Computed values

formula & symmetry & functional & DOS at the Fermi level (SOC included) [per eV per atom] \\
\hline
Mg6Pt5Ag & P2/m, #10 & r²SCAN & 0.22 \\